Computed values

compound; system; functional; E_kin,⊥ of the Si atom at 35.39 fs [eV]; E_kin,⊥ of the Si atom at 42.57 fs [eV]; E_kin,⊥ of the Si atom at 53.07 fs [eV]; E_kin,⊥ of the Si atom at 63.57 fs [eV]; E_kin,⊥ of the Si atom at 75.57 fs [eV]
α-cristobalite SiO2(101) with 4.9 single silanols per nm², then modified (OH replaced by Cl: 1.2 per nm²); recoil ejection of Si from the surface, kick along the outward normal to the Si atom, which has 4 Si-O bonds to the surface and lies 2.77 Å below the highest atom, 1.63 nm² cell at 0 K, one trajectory after a recoil of 30.48 eV; r2SCAN molecular dynamics; 5.89; 4.58; 3.44; 2.79; 2.48